{"formula": "Mo(CO)₆ adsorbed on bare bixbyite-structured In₂O₃(111)", "case": "non-dissociative adsorption, θ = 0.56 nm⁻²", "xc": "RPBE-D3//r2SCAN+rVV10", "remark": "not checked against measurements; the gap nearly closes, so it's sensitive to the cell and method; a bond of the surface opens", "electronic adsorption energy ΔE_ads, exothermic negative [eV]": -0.38}
{"formula": "elemental silicon", "sg": "Fd3̄m, No. 227", "case": "ordered alloy with B substituting for 1 of 16 Si atoms, Si₁₅B (F4̄3m), uncharged cell, stretched in the [111] direction with all other strains free to relax", "xc": "r²SCAN", "lateral strain ε_lat parallel to [11̄0] at 15% axial extension [%]": -2.0, "lateral strain ε_lat parallel to [11̄0] at 16.2% axial extension [%]": -2.0, "lateral strain ε_lat parallel to [11̄0] at 17.5% axial extension [%]": -2.1, "lateral strain ε_lat parallel to [11̄0] at 18.8% axial extension [%]": -2.1, "lateral strain ε_lat parallel to [11̄0] at 20% axial extension [%]": -2.1}
{"formula": "pristine cobalt (0001) substrate", "case": "surface Co atom (bonded to 9 Co, and to 2 C and Mo of the adsorbate; 0.2 Å above the adsorbate-free surface's top heavy atom) beside intact adsorbed Mo(CO)6, at a coverage of 1.19/nm²", "xc": "r2SCAN+rVV10", "remark": "at best metastable, as a reacted form is lower", "smallest bond length d(Co–Co) [Å]": 2.43, "upper end of the Co–Co bond-length range [Å]": 2.60, "distance from Co to the nearest C atom of the adsorbate [Å]": 2.06, "maximum bond length r_max(Co–C_ads) [Å]": 2.12, "r(Co_surf–Mo_ads) [Å]": 2.66}
{"formula": "fcc Cu(100) with 7.8 O atoms per nm², deposited at random and annealed", "case": "mean of 2 samples, 102 Å² surface cell", "xc": "r2SCAN + Boltzmann transport", "remark": "this method missed its lab check", "surface diffuseness 1 − p (0 = fully specular)": 0.770, "surface-scattering contribution to the resistivity–thickness product per surface, thick-film limit [μΩ cm nm]": 8.79}
{"formula": "gaseous TaF5(NCMe)", "case": "name: (acetonitrile)pentafluorotantalum", "xc": "binary-encounter-Bethe (BEB) theory on Hartree-Fock orbitals with an ωB97M-V threshold", "remark": "not checked against measurements; its ionization threshold is unsure; Hartree-Fock's electronic state may differ from DFT's", "total ionization cross section at an incident electron energy of 15 eV [Å²]": 0.165, "total ionization cross section at an incident electron energy of 20 eV [Å²]": 1.47, "total ionization cross section at an incident electron energy of 30 eV [Å²]": 5.66, "total ionization cross section at an incident electron energy of 50 eV [Å²]": 10.2, "total ionization cross section at an incident electron energy of 70 eV [Å²]": 12.2, "total ionization cross section at an incident electron energy of 100 eV [Å²]": 13.0}
{"formula": "α-cristobalite SiO2(101) with 4.9 NH2 per nm²", "case": "band of the symmetric N-H stretch of weakly hydrogen-bonded NH2 bonded to Si (the lower in wavenumber of 2 such; 4 modes per cell) at the reacting site before the step N-H* + HfCl4 → N-HfCl3* + HCl, 1.6 nm² cell", "xc": "GGA-PBEsol", "remark": "not checked against measurements; one of several forms of this termination", "per-cell infrared absorption intensity for light polarized normal to the surface [km/mol]": 12}
{"formula": "HfCl₄ bound to hydroxylated monoclinic HfO₂(001), areal density of bridging OH 7.6/nm²", "case": "non-dissociative adsorption, θ = 0.95 nm⁻²", "xc": "HSE06-D3//r2SCAN+rVV10", "remark": "not checked against measurements; partly dissociated, with a bond stretched by over 18%", "electronic adsorption energy ΔE_ads, exothermic negative [eV]": -3.06}
{"formula": "rock salt Al0.83Sc0.17N with Ga on 16.7% of the cation sites", "case": "stress-free, one quasi-random Al32Sc8Ga8N48 cell", "xc": "r²SCAN", "lattice constant a [Å]": 4.161}
{"formula": "gas-phase reaction LaFCl2 → LaCl2 + F", "xc": "a collision-limit estimate on PBE0-D3(BJ)", "remark": "not checked against measurements", "upper-bound log10 k(p→∞) at 200 °C, with k in s⁻¹": -55.3, "upper-bound log10 k(p→∞) at 300 °C, with k in s⁻¹": -42.8, "upper-bound log10 k(p→∞) at 400 °C, with k in s⁻¹": -34.0}
{"formula": "reaction RuO(Cp)* → Ru(Cp)* + O* on Ru(10-11)", "xc": "rev-vdW-DF2", "stretched Ru-O bond length in the TS geometry (bond breaking) [Å]": 2.47, "abs(ν_imag) at the TS, rigid slab [cm⁻¹]": 130, "Q_ads^TS (Bader, net) [e]": -0.59, "ΔZPE‡ (forward) [eV]": -0.02}
{"formula": "(2×1) structure of the clean Si₀.₅Ge₀.₅(001) surface", "case": "reaction SiH3CH3(g) → SiH2CH3* + H* (dissociative adsorption) at the two atoms of one dimer (bare Si and bare Si), A = 2.46 nm² per surface cell", "xc": "RPBE//r2SCAN+rVV10", "remark": "r2SCAN+rVV10 missed its lab check on barriers; one random arrangement of the alloy", "barrier height referenced to the adsorbed state [eV]": 0.33, "TS energy vs. separated reactants [eV]": 0.36, "activation energy for the back reaction [eV]": 1.91, "overall barrier height, largest energy difference between any state and a later, higher one [eV]": 0.36}
{"formula": "Ru3 on θ-TaN(0001) terminated by a full NH layer in place of the next N", "case": "most favorable adsorption geometry found, cluster unreacted with the surface", "xc": "RPBE", "remark": "the same calculation in r2SCAN+rVV10 missed its lab check; rests on an intact structure that is metastable against reacting with the surface; an idealized termination", "binding energy per atom relative to isolated adatoms (positive = bound) [eV]": 0.94, "detachment energy of one atom to an isolated adatom [eV]": 1.66, "formation energy per atom relative to the bulk metal [eV]": 3.22, "Eb/n relative to isolated gas-phase atoms (positive = bound) [eV]": 2.75}
{"formula": "H interstitial solute at the (111) TB in MnP-type NiSi", "case": "1 solute atom per 1.14 nm²", "xc": "RPBE", "remark": "not checked against measurements", "energy of the solute at its most stable segregation site minus that at an interstitial site in bulk NiSi [eV]": -0.71}
{"formula": "amorphous indium gallium zinc oxide with an atomic ratio of In:Ga:Zn = 1:3:2", "case": "O atom (bonded to 1 Ga and 3 Zn; 3.54 Å from the defect) at an O vacancy holding one H (charge -1; as H on metal; the missing O was bonded to 1 In and 2 Ga; nearest metals Ga at 1.8 Å, Ga at 2.0 Å, Ga at 2.8 Å, In at 3.0 Å and Zn at 3.3 Å)", "xc": "r²SCAN", "remark": "not checked against measurements; a learned potential made the glass; metals trap two of the electrons, and in HSE06 such forms are almost never as stable as charge +1; includes a lasting rearrangement of the glass; without the cell's charged background, about 0.2 eV higher per unit of positive charge; with the core hole its sign may differ", "initial-state O 1s binding energy relative to the average for oxygen in the defect-free film [eV]": 0.36, "initial-state contribution to the O 1s binding energy shift, referenced to the same atom with no defect present [eV]": -0.23}
{"formula": "gas-phase reaction WCl5(NHtBu) → WCl5 + NHtBu", "xc": "PBE0-D3(BJ)", "remark": "not checked against measurements; spin-orbit coupling is treated only roughly", "bond strength as the dissociation enthalpy at T = 298 K [kJ/mol]": 203.5, "entropy of reaction at 298 K and 1 bar [J/(mol K)]": 190}
{"formula": "indium monophosphide", "sg": "F4̄3m, No. 216", "case": "[111] tensile deformation with full transverse and shear relaxation", "xc": "RPBE", "tensile Cauchy stress σ at a strain of 1% [GPa]": 0.95, "tensile Cauchy stress σ at a strain of 2.5% [GPa]": 2.35, "tensile Cauchy stress σ at a strain of 5% [GPa]": 4.54, "tensile Cauchy stress σ at a strain of 7.5% [GPa]": 6.46, "tensile Cauchy stress σ at a strain of 10% [GPa]": 7.99, "tensile Cauchy stress σ at a strain of 12.5% [GPa]": 9.00}
{"formula": "gaseous (CH3)3CNHC(CH2)NC(CH3)3", "xc": "ωB97M-V//ωB97X-D3(BJ)", "remark": "not checked against measurements", "adiabatic ionisation potential (AIP) for forming the rearranged cation [eV]": 5.74}
{"formula": "B- and P-doped silica glass with B:P:Si = 3:2:14 (simulated as Si₂₈B₆P₄O₇₅)", "case": "reaction B-O + H2O → B-OH + H-O of one molecule with one B-O bond, local geometry of one site picked for a low-energy final state: 1.36 Å bond from the attacked B (3 O ligands) to the leaving O (bound to 1 B and 1 Si, 149° apart)", "xc": "transition-state theory on r2SCAN+rVV10", "remark": "not checked against measurements; the glass is a bond-switching model; may be several orders of magnitude too high; no tunnelling or back reaction", "log₁₀ of the elementary-step rate constant in s⁻¹ once the molecule has reached the bond, at 25 °C": -7.4, "log10 per-bond rate (s⁻¹, equilibrated with 1 bar of gas, 25 °C)": -7.4}
{"formula": "InGaZnO₄ (amorphous)", "case": "In atom (bonded to 5 O; 2.11 Å from the defect) at an O vacancy (charge +2; the missing O was bonded to 2 In and 1 Zn; nearest metals In at 2.0 Å, In at 2.1 Å, Zn at 2.8 Å, Zn at 3.5 Å and Ga at 3.6 Å)", "xc": "LAK on r2SCAN geometries", "remark": "such values missed their lab check, which had only other elements; a learned potential made the glass; includes a lasting rearrangement of the glass", "¹¹⁵In C_Q [MHz]": 264}
{"formula": "amorphous phase of Al₂O₃", "case": "reaction Al-O + H2 → Al-H + H-O of one molecule with one Al-O bond, single site chosen for a low-energy TS and product: bond length 1.83 Å, Al under attack bound to 5 O, departing O bound to 3 Al with angles of 118° and 148° to that bond", "xc": "r2SCAN+rVV10", "remark": "this method missed its lab check on reaction energies; a learned potential made the glass; other bonds change too; the search is unsure in glasses with a metal; includes a lasting rearrangement of the glass", "ΔE_rxn (vs. free molecule + empty glass, negative = favourable) [eV]": 0.41}
{"formula": "amorphous indium gallium zinc oxide with an atomic ratio of In:Ga:Zn = 4:2:3", "case": "Zn atom (neighbours O at 1.92, 1.97, 2.10 and 2.38 Å; H at 1.78 Å; nearest metal Zn at 2.72 Å; 1.78 Å from the defect) at interstitial H (charge 0; as H on metal; nearest metals Zn at 1.8 Å, Ga at 2.6 Å, Zn at 2.8 Å, In at 2.8 Å and In at 3.1 Å)", "xc": "LAK on r2SCAN geometries", "remark": "a learned potential made the glass; the structure isn't a minimum in HSE06; this form is never the stable one in HSE06", "Ns↑ − Ns↓ in the atom's PAW sphere [electrons]": 0.003, "l = 1 projected spin population in the atom's PAW augmentation sphere [electrons]": 0.019, "atomic d spin population ρd within the PAW radius [electrons]": 0.043}
{"formula": "O vacancy with added N near the amorphous HfO₂/amorphous InGaZn₄O₇ interface", "case": "in the amorphous InGaZn₄O₇, 1.8 Å away from interface 1", "xc": "r²SCAN", "remark": "one site in one model; a metastable level in HSE06; the glass itself may hold the carrier; includes a wider rearrangement of the stack; its depth differs with its charge; the same calculation in HSE06 missed its lab check", "defect level (+2/+1) above EV of a-InGaZn₄O₇ [eV]": 1.23, "defect level (+1/0) above EV of a-InGaZn₄O₇ [eV]": 1.16}
{"formula": "the gas-phase dissociative ionization e⁻ + AuMe2 → AuMe⁺ + CH3 + 2 e⁻", "xc": "ωB97M-V//ωB97X-D3(BJ)", "remark": "not checked against measurements", "thermochemical onset at 0 K [eV]": 10.28}
{"formula": "gallium mononitride", "case": "Zn replacing Ga (Zn(Ga))", "xc": "HSE", "nearest-neighbour Zn–N distance, charge state 0 [Å]": 1.99, "off-center distance of the Zn dopant, charge state 0 [Å]": 0.06}